{"formula": "Bi2PtTe2Se3", "sg": "#164", "xc": "r²SCAN+D4", "formation enthalpy [eV/atom]": -0.42}
{"formula": "Pb2ZrSn4F16", "sg": "C2/c", "xc": "r²SCAN+rVV10", "atomic volume [Å3/atom]": 15.9}
{"formula": "NaCl-type NaH", "xc": "r²SCAN", "r2SCAN high-frequency relative permittivity": 2.88}
{"formula": "3R-Lu2CCl2", "xc": "r²SCAN+D4", "density ρ [g cm⁻³]": 7.07, "E_hull (compound itself excluded from the hull) [meV per atom]": -51}